Within LAK ΔSCF on r2SCAN geometries, a Zn atom (neighbours O at 1.97, 2.03, 2.06 and 2.16 Å; H at 1.71 Å; nearest metal In at 2.99 Å; 1.71 Å from the defect) at interstitial H (charge -1; as H on metal; nearest metals Zn at 1.7 Å, In at 1.8 Å, Zn at 2.9 Å, In at 3.2 Å and Ga at 3.3 Å) in amorphous InGaZnO4 of low density (4.75 g/cm³) (remark: not checked against measurements; a learned potential made the glass; usually not the lowest form at this charge; without the cell's charged background, about 0.2 eV higher per unit of positive charge) is found to have a XPS chemical shift ΔEb of the Zn 2p level relative to its mean in the defect-free film of -0.21 eV.

A Zn atom (neighbours O at 1.94, 1.95 and 2.14 Å; H at 1.67 Å; nearest metal Ga at 3.02 Å; 1.67 Å from the defect) at an O vacancy holding one H (charge +1; as H on metal; the missing O was bonded to 1 In, 1 Ga and 2 Zn; nearest metals Ga at 1.8 Å, Zn at 1.9 Å, In at 2.4 Å, Zn at 2.6 Å and Ga at 3.6 Å) in amorphous In-Ga-Zn oxide (In:Ga:Zn = 1:3:2) was studied in LAK ΔSCF on r2SCAN geometries (remark: not checked against measurements; a learned potential made the glass; without the cell's charged background, about 0.2 eV higher per unit of positive charge), where its XPS chemical shift ΔEb of the Zn 2p level relative to its mean in the defect-free film equals 0.30 eV.

A Zn atom (bonded to 6 O at 1.93 to 2.29 Å; 0.1 Å into the amorphous Al2O3 from the interface) in a stack of Al₂O₃ on InGaZn₄O₇ (both amorphous) was studied in HSE06 ΔSCF (remark: atoms' shifts narrowly missed their lab check; one small model of the interface; includes this model's interface dipole), where its Zn 2p binding energy shift relative to the average inside the amorphous InGaZn₄O₇ equals -0.40 eV.

Within LAK ΔSCF on r2SCAN geometries, a Zn atom (neighbours O at 1.90, 1.91 and 2.17 Å; H at 1.70 Å; nearest metal In at 3.11 Å; 1.7 Å from the defect) at an O vacancy holding two H (charge +2; as one H on metal and a hydroxyl; the missing O was bonded to 1 In, 2 Ga and 1 Zn; nearest metals Zn at 1.8 Å, In at 2.0 Å, Ga at 2.4 Å, Ga at 2.8 Å and Ga at 3.2 Å) in amorphous indium gallium zinc oxide with an atomic ratio of In:Ga:Zn = 1:2:1 (remark: not checked against measurements; a learned potential made the glass; includes a lasting rearrangement of the glass; without the cell's charged background, about 0.2 eV higher per unit of positive charge) is found to have a XPS chemical shift ΔEb of the Zn 2p level relative to its mean in the defect-free film of 0.30 eV.